DFT results

r2SCAN meta-GGA run on Si at the coincidence interface of Cu(111) with C-terminated 3C-SiC(-1-1-1), most stable site, one solute atom per 0.72 nm², matched at 13:9 surface cells, rotated by 13.9°, SiC strained by -1.4% and -1.4% (remark: an idealized interface, with no sites tried inside the SiC) finished: r_min(Si–C) measured from the solute = 1.91 angstrom, r_min(Si–Cu) measured from the solute = 2.51 angstrom, net atomic charge of the Si solute (Bader) = 0.75 e, Hirshfeld magnetic moment of the Si solute = 0.00 μB, Voronoi volume VV of solute Si = 11.1 Å3